amorphous Ga-Zn-O with Ga:Zn = 1:2, Zn atom (bonded to 4 O; 3.41 Å from the defect) at an O vacancy (charge +2; the missing O was bonded to 4 Zn; nearest metals Zn at 2.1 Å, Zn at 2.4 Å, Zn at 2.5 Å, Zn at 2.9 Å and Ga at 3.0 Å) | r2SCAN meta-GGA (remark: not checked against measurements; a learned potential made the glass; includes a lasting rearrangement of the glass; without the cell's charged background, about 0.2 eV higher per unit of positive charge; with the core hole its sign may differ) | initial-state Zn 1s binding-energy shift (relative to its element's mean in the defect-free film): -0.12 eV | initial-state Zn 1s binding-energy shift (relative to the same atom without the defect): 0.18 eV
a-In–Ga–Zn–O with cation ratio In:Ga:Zn = 2:2:1, Zn atom (bonded to 5 O; 2.46 Å from the defect) at interstitial H (charge -1; as a hydroxyl; nearest metals Zn at 2.5 Å, Ga at 2.5 Å, In at 2.7 Å, Ga at 2.8 Å and Ga at 2.8 Å) | r2SCAN meta-GGA (remark: not checked against measurements; a learned potential made the glass; metals trap two of the electrons, and in HSE06 such forms are almost never as stable as charge +1; without the cell's charged background, about 0.2 eV higher per unit of positive charge; with the core hole its sign may differ) | initial-state Zn 1s binding-energy shift (relative to its element's mean in the defect-free film): 0.26 eV | initial-state Zn 1s binding-energy shift (relative to the same atom without the defect): -0.20 eV
a-In–Ga–Zn–O with cation ratio In:Ga:Zn = 2:1:2, Zn atom (neighbours O at 1.97, 2.03, 2.03 and 2.09 Å; nearest metal In at 2.90 Å; 2.15 Å from the defect) at an O vacancy (charge +2; the missing O was bonded to 1 Ga and 3 Zn; nearest metals Ga at 2.1 Å, Zn at 2.2 Å, Zn at 2.3 Å, Zn at 2.7 Å and Zn at 3.2 Å) | r2SCAN meta-GGA (remark: not checked against measurements; a learned potential made the glass; includes a lasting rearrangement of the glass; without the cell's charged background, about 0.2 eV higher per unit of positive charge; with the core hole its sign may differ) | initial-state Zn 1s binding-energy shift (relative to its element's mean in the defect-free film): 0.44 eV | initial-state Zn 1s binding-energy shift (relative to the same atom without the defect): 0.56 eV
a-In–Ga–Zn–O with cation ratio In:Ga:Zn = 1:1:4, Zn atom (bonded to 4 O; 2.58 Å from the defect) at interstitial H (charge +1; as a hydroxyl; nearest metals Ga at 2.5 Å, Zn at 2.5 Å, Zn at 2.6 Å, Zn at 2.7 Å and In at 2.8 Å) | r2SCAN meta-GGA (remark: not checked against measurements; a learned potential made the glass; without the cell's charged background, about 0.2 eV higher per unit of positive charge; with the core hole its sign may differ) | initial-state Zn 1s binding-energy shift (relative to its element's mean in the defect-free film): -0.04 eV | initial-state Zn 1s binding-energy shift (relative to the same atom without the defect): 0.01 eV
a-In–Ga–Zn–O with cation ratio In:Ga:Zn = 4:2:3, Zn atom (bonded to 4 O; 3.91 Å from the defect) at interstitial H (charge -1; as H on metal; nearest metals In at 1.9 Å, In at 2.1 Å, In at 3.0 Å, Zn at 3.3 Å and Ga at 3.6 Å) | r2SCAN meta-GGA (remark: not checked against measurements; a learned potential made the glass; usually not the lowest form at this charge; without the cell's charged background, about 0.2 eV higher per unit of positive charge; with the core hole its sign may differ) | initial-state Zn 1s binding-energy shift (relative to its element's mean in the defect-free film): 0.00 eV | initial-state Zn 1s binding-energy shift (relative to the same atom without the defect): -0.17 eV
a-In–Ga–Zn–O with cation ratio In:Ga:Zn = 5:1:3, Zn atom (bonded to 4 O; 2.94 Å from the defect) at interstitial H (charge -1; as H on metal; nearest metals Zn at 1.7 Å, Ga at 1.7 Å, Zn at 2.8 Å, Zn at 2.9 Å and Ga at 3.1 Å) | r2SCAN meta-GGA (remark: not checked against measurements; a learned potential made the glass; usually not the lowest form at this charge; includes a lasting rearrangement of the glass; without the cell's charged background, about 0.2 eV higher per unit of positive charge; with the core hole its sign may differ) | initial-state Zn 1s binding-energy shift (relative to its element's mean in the defect-free film): -0.32 eV | initial-state Zn 1s binding-energy shift (relative to the same atom without the defect): 0.08 eV
a-InGaZnO4 (cooling rate 3 K/ps), Zn atom (neighbours O at 1.85, 1.87 and 2.00 Å; nearest metal Ga at 3.04 Å; 2.22 Å from the defect) at an O vacancy (charge +2; the missing O was bonded to 1 In, 1 Ga and 2 Zn; nearest metals Zn at 2.2 Å, In at 2.5 Å, Ga at 2.7 Å, Zn at 3.0 Å and In at 3.5 Å) | r2SCAN meta-GGA (remark: not checked against measurements; a learned potential made the glass; includes a lasting rearrangement of the glass; without the cell's charged background, about 0.2 eV higher per unit of positive charge; with the core hole its sign may differ) | initial-state Zn 1s binding-energy shift (relative to its element's mean in the defect-free film): 1.14 eV | initial-state Zn 1s binding-energy shift (relative to the same atom without the defect): 1.16 eV
amorphous In-Zn-O with In:Zn = 2:1, Zn atom (bonded to 4 O; 2.33 Å from the defect) at interstitial H (charge -1; as a hydroxyl; nearest metals In at 2.3 Å, Zn at 2.3 Å, In at 2.4 Å, In at 2.5 Å and In at 2.9 Å) | r2SCAN meta-GGA (remark: not checked against measurements; a learned potential made the glass; it may ionize in a larger cell; metals trap two of the electrons, and in HSE06 such forms are almost never as stable as charge +1; includes a lasting rearrangement of the glass; without the cell's charged background, about 0.2 eV higher per unit of positive charge; with the core hole its sign may differ) | initial-state Zn 1s binding-energy shift (relative to its element's mean in the defect-free film): -0.13 eV | initial-state Zn 1s binding-energy shift (relative to the same atom without the defect): 0.08 eV
amorphous In-Ga-Zn oxide (In:Ga:Zn = 3:1:1), Zn atom (bonded to 4 O; 2.98 Å from the defect) at interstitial H (charge -1; as H on metal; nearest metals In at 1.9 Å, In at 1.9 Å, Ga at 2.7 Å, Zn at 3.0 Å and Zn at 3.0 Å) | r2SCAN meta-GGA (remark: not checked against measurements; a learned potential made the glass; usually not the lowest form at this charge; includes a lasting rearrangement of the glass; without the cell's charged background, about 0.2 eV higher per unit of positive charge; with the core hole its sign may differ) | initial-state Zn 1s binding-energy shift (relative to its element's mean in the defect-free film): -0.15 eV | initial-state Zn 1s binding-energy shift (relative to the same atom without the defect): -0.01 eV
amorphous Ga-Zn-O with Ga:Zn = 2:1, Zn atom (bonded to 3 O; 3.70 Å from the defect) at an O vacancy (charge +2; the missing O was bonded to 1 Ga and 2 Zn; nearest metals Ga at 1.9 Å, Zn at 2.9 Å, Ga at 2.9 Å, Zn at 3.0 Å and Zn at 3.1 Å) | r2SCAN meta-GGA (remark: not checked against measurements; a learned potential made the glass; without the cell's charged background, about 0.2 eV higher per unit of positive charge; with the core hole its sign may differ) | initial-state Zn 1s binding-energy shift (relative to its element's mean in the defect-free film): 0.58 eV | initial-state Zn 1s binding-energy shift (relative to the same atom without the defect): 0.02 eV
amorphous In-Ga-Zn oxide (In:Ga:Zn = 3:2:1), Zn atom (bonded to 5 O; 3.52 Å from the defect) at an O vacancy holding one H (charge -1; as H on metal; the missing O was bonded to 2 In and 2 Ga; nearest metals Ga at 2.0 Å, In at 2.1 Å, In at 2.2 Å, Ga at 2.2 Å and In at 3.5 Å) | r2SCAN meta-GGA (remark: not checked against measurements; a learned potential made the glass; metals trap two of the electrons, and in HSE06 such forms are almost never as stable as charge +1; without the cell's charged background, about 0.2 eV higher per unit of positive charge; with the core hole its sign may differ) | initial-state Zn 1s binding-energy shift (relative to its element's mean in the defect-free film): 0.33 eV | initial-state Zn 1s binding-energy shift (relative to the same atom without the defect): 0.02 eV
a-In–Ga–Zn–O with cation ratio In:Ga:Zn = 1:3:6, Zn atom (bonded to 4 O; 3.05 Å from the defect) at interstitial H (charge +1; as a hydroxyl; nearest metals Zn at 2.4 Å, Zn at 2.5 Å, Zn at 2.7 Å, Ga at 2.9 Å and In at 2.9 Å) | r2SCAN meta-GGA (remark: not checked against measurements; a learned potential made the glass; without the cell's charged background, about 0.2 eV higher per unit of positive charge; with the core hole its sign may differ) | initial-state Zn 1s binding-energy shift (relative to its element's mean in the defect-free film): -0.37 eV | initial-state Zn 1s binding-energy shift (relative to the same atom without the defect): 0.14 eV
a-In–Ga–Zn–O with cation ratio In:Ga:Zn = 1:3:2, Zn atom (neighbours O at 1.97, 1.97, 2.01 and 2.04 Å; nearest metal Zn at 3.02 Å; 2.65 Å from the defect) at an O vacancy (charge +2; the missing O was bonded to 1 In, 1 Ga and 1 Zn; nearest metals In at 2.2 Å, Ga at 2.5 Å, Zn at 2.7 Å, Zn at 3.0 Å and Ga at 3.8 Å) | r2SCAN meta-GGA (remark: not checked against measurements; a learned potential made the glass; includes a lasting rearrangement of the glass; without the cell's charged background, about 0.2 eV higher per unit of positive charge; with the core hole its sign may differ) | initial-state Zn 1s binding-energy shift (relative to its element's mean in the defect-free film): -0.46 eV | initial-state Zn 1s binding-energy shift (relative to the same atom without the defect): -0.35 eV
amorphous In-Zn-O with In:Zn = 1:3, Zn atom (bonded to 4 O; 3.73 Å from the defect) at an O vacancy (charge +2; the missing O was bonded to 1 In and 3 Zn; nearest metals In at 2.1 Å, Zn at 2.3 Å, Zn at 2.7 Å, Zn at 3.1 Å and Zn at 3.2 Å) | r2SCAN meta-GGA (remark: not checked against measurements; a learned potential made the glass; without the cell's charged background, about 0.2 eV higher per unit of positive charge; with the core hole its sign may differ) | initial-state Zn 1s binding-energy shift (relative to its element's mean in the defect-free film): 0.06 eV | initial-state Zn 1s binding-energy shift (relative to the same atom without the defect): 0.05 eV
amorphous Ga-Zn-O with Ga:Zn = 1:5, Zn atom (bonded to 4 O; 3.33 Å from the defect) at an O vacancy holding one H (charge -1; as H on metal; the missing O was bonded to 1 Ga and 3 Zn; nearest metals Zn at 1.4 Å, Zn at 1.9 Å, Zn at 2.0 Å, Ga at 2.3 Å and Zn at 3.3 Å) | r2SCAN meta-GGA (remark: not checked against measurements; a learned potential made the glass; it may ionize in a larger cell; metals trap two of the electrons, and in HSE06 such forms are almost never as stable as charge +1; without the cell's charged background, about 0.2 eV higher per unit of positive charge; with the core hole its sign may differ) | initial-state Zn 1s binding-energy shift (relative to its element's mean in the defect-free film): -0.19 eV | initial-state Zn 1s binding-energy shift (relative to the same atom without the defect): 0.06 eV
amorphous In-Zn-O with In:Zn = 1:1, Zn atom (bonded to 5 O; 3.67 Å from the defect) at interstitial H (charge +1; as a hydroxyl; nearest metals In at 2.6 Å, Zn at 2.6 Å, In at 2.7 Å, In at 2.9 Å and In at 3.0 Å) | r2SCAN meta-GGA (remark: not checked against measurements; a learned potential made the glass; includes a lasting rearrangement of the glass; without the cell's charged background, about 0.2 eV higher per unit of positive charge; with the core hole its sign may differ) | initial-state Zn 1s binding-energy shift (relative to its element's mean in the defect-free film): 0.21 eV | initial-state Zn 1s binding-energy shift (relative to the same atom without the defect): 0.23 eV